DFT results

According to optB88-vdW//r2SCAN+rVV10, methoxo(methyl)bis(methylcyclopentadienyl)hafnium adsorbed on a full inhibitor layer of bis(dimethylamino)dimethylsilane (bound by SiMe2(NMe2)2 + H* → SiC4H12N* + C2H7N; 2.1 per nm²), less one molecule per cell, on amorphous SiO$_2$ with 4.1×10¹⁴ OH/cm² (lateral cell area: 1.45 nm²) (remark: not checked against measurements; one patch of a glass that a learned potential made; the reference layer relaxed to a lower form; the slab has a lower form) has an adsorption energy for molecular (undissociated) adsorption, negative if favorable of -1.25 eV.

At the LDA level, tetragonal (P42/nmc) ZrO$_2$ co-doped with 6.25 at.% Y and 6.25 at.% Nb (cation basis) (epitaxially strained to the (001) plane of the polar phase at -2% biaxial strain, in its own lowest-energy orientation, single Zr$_{28}$Y$_2$Nb$_2$O$_{64}$ SQS) (remark: not checked against measurements) shows a smallest of the three pseudocubic lattice parameters of 4.923 Å, a middle pseudocubic lattice parameter of 5.099 Å and a max(a$_{pc}$, b$_{pc}$, c$_{pc}$) of 5.112 Å.

At the ωB97M-V without VV10//ωB97X-D3(BJ) level, gaseous VO(OiPr) (name: isopropoxooxovanadium) shows a μ of 3.15 D.

According to r2SCAN+rVV10//rev-vdW-DF2, the bond scission of adsorbed AlH$_3$F that gives AlH$_2$F* and H* on ruthenium (0001) (remark: this method puts whole depositions too far uphill) has a surface reaction energy ΔE, each adsorbate in its own cell of 0.04 eV.

According to DLPNO-CCSD(T)/CBS//B3LYP-D4 plus ωB97M-V/SMD solvation with no outer waters and a literature proton hydration energy, the solution-phase equilibrium [Zn(OH)$_3$(H$_2$O)]⁻ ⇄ [Zn(OH)$_4$]²⁻ + H⁺ (solvent: water) (remark: the same calculation in ωB97M-V/SMD missed its lab check; the method's mean absolute error on like measurements is 4.4 log units) has a dissociation constant (pKa, 25 °C) of 17.9.

At the r2SCAN+rVV10 level, the band of the bend of OH bonded to Hf (one mode per cell) at the reacting site before the step O-H* + SiMe2(NMe2)2 → O-SiMe2(NMe2)* + HNMe2 on HfO$_2$(-111) (monoclinic, hydroxylated, terminal OH 2.3/nm², bridging OH 2.3/nm²) (lateral cell size 1.3 nm²) (remark: not checked against measurements) shows an IR intensity per cell with the field normal to the surface of 26 km/mol.

At the rev-vdW-DF2 level, the reaction SiHN(CH3)2* → N(CH3)2* + SiH* on Si-terminated TaSi2(10-12) (remark: not checked against measurements) shows a surface reaction energy ΔE, each adsorbate in its own cell of -0.31 eV.

According to HSE06 (partly with r2SCAN force constants) + T-matrix and Boltzmann transport, the O vacancy in rhombohedral indium gallium zinc oxide (R3m, No. 160) (ordered cell, site: O (nearest neighbors 1 Ga, 3 Zn), charge state: +2, defect conc.: 1e20 cm^-3, carrier scattering excluded, directional avg.) (remark: the same calculation in r2SCAN missed its lab check on dopants that give free carriers; the defect's scattering is probably a little low; the real, disordered material conducts heat much less well; a lower structure may have been missed; this charge state may not be the stable one) has a k$_L$ (T = 200 K) of 28.7 W/m-K, a k$_L$ (T = 400 K) of 13.9 W/m-K and a k$_L$ (T = 600 K) of 9.31 W/m-K.

At the r2SCAN ΔSCF on r2SCAN+rVV10 geometries level, a C atom (in C2H5S; bonded to 3 H and C) of reacted EtSH (split into C2H5S (on Al) and H (on N)) on clean (10-10)-oriented AlN surface (θ = 1.08 nm⁻²) (remark: its lab check passed, but had no case like this; other products may be lower) shows a C 1s core-electron binding energy (CEBE) from the adsorbate-free substrate's vacuum level on a scale anchored to one measured line of 289.61 eV.

According to harmonic transition-state theory on RPBE//rev-vdW-DF2, H loss from SiH$_4$* to form SiH$_3$* and H* on the Si-terminated (111) facet of C54-type TiSi$_2$ already bearing 10.3 Cl adatoms per nm² (simulation cell of 1.36 nm² in the surface plane) (remark: the layer has a lower arrangement that the search missed; the surface itself rearranges; counts from the reactant's rearranged layer; the top may be too high, as its layer is in a higher form than the reactant's; may include a further rebuilding of the surface) has a common logarithm of the reaction probability per surface collision from the gas phase at 300 °C, layer blocking not included of -21.1.

According to GGA-PBEsol, Th at the Σ9 (114)[1-10] symmetric tilt grain boundary in fcc Ir (one solute atom per 1.25 nm²) (remark: only its sign in r2SCAN was checked against measurements; the parted cell's thin grains changed as it relaxed) has a Rice-Wang ΔW$_{sep}$ per solute, most favorable free-surface site on either side of the fracture (< 0 embrittling) of -1.53 eV.

At the GGA-PBEsol level, the $\mathrm{Mn_{Co}}$-$\mathrm{Vac_{Co}}$ associate in alpha-cobalt (at the global minimum of its migration energy profile) (remark: a doubtful electronic state) shows a solute local moment of -2.6 μ_B and a change in total magnetic moment due to the defect of -8.1 μ_B.

At the r2SCAN+rVV10 level, the reaction O-[C3H9Si]* + MoO2Cl2 → O-MoO2Cl* + [C3H9Si]Cl at a full inhibitor layer of chlorotrimethylsilane (bound by SiMe3Cl + H* → SiC3H9* + HCl; 2.7 per nm²), less one molecule per cell, on amorphous Al$_2$O$_3$ with 7.2×10¹⁴ OH/cm² (lateral cell area: 1.11 nm²) (remark: one patch of a glass that a learned potential made; the slab has a lower form) shows a TS bond length of the reacting Si–Cl pair of 2.40 Å, a TS bond length of the reacting Mo–O pair of 1.96 Å, a TS bond length of the reacting Si–O pair of 2.07 Å and a TS bond length of the reacting Mo–Cl pair of 2.53 Å.

According to r²SCAN, a Zn atom (with a share of the trapped electrons; neighbours O at 1.88, 1.99 and 2.09 Å; nearest metal Zn at 2.49 Å; 1.83 Å from the defect) at an O vacancy (charge 0; the missing O was bonded to 1 Ga and 3 Zn; nearest metals Zn at 1.3 Å, Zn at 1.6 Å, Zn at 1.8 Å, Ga at 2.3 Å and Zn at 3.3 Å) in amorphous Ga-Zn mixed oxide with a molar Ga-to-Zn ratio of 1:5 (remark: not checked against measurements; a learned potential made the glass; with the core hole its sign may differ) has a ΔE$_B$(Zn 1s, initial state) with respect to the pristine-film Zn average of 0.42 eV and an initial-state zinc 1s core-electron binding energy minus that of the same atom without the defect of 1.02 eV.

At the HSE06 on r2SCAN geometries level, an O atom (neighbours Ga at 1.87 Å (which has 4 O), Ga at 1.89 Å (4 O), Zn at 2.01 Å (3 O); 2.61 Å from the defect) at an O vacancy (charge +1; the missing O was bonded to 4 Zn; nearest metals Zn at 1.8 Å, Zn at 2.4 Å, Zn at 2.5 Å, Zn at 2.5 Å and Ga at 3.2 Å) in amorphous Ga-Zn mixed oxide with a molar Ga-to-Zn ratio of 1:2 (remark: a learned potential made the glass; this form is never the stable one in HSE06) shows a s-orbital spin population in the atom's PAW sphere of 0.009 electrons and an on-site p spin magnetisation within the PAW radius of 0.035 electrons.

At the optB88-vdW//rev-vdW-DF2 level, the step AlCl(ad) + H(ad) → HCl(ad) + Al(ad) on the Cu (111) facet (remark: the same calculation in rev-vdW-DF2 missed its lab check; only an estimate, as no saddle converged; the top lies below the separated reactants or products) shows an activation barrier with respect to the separately adsorbed reactants of 1.92 eV.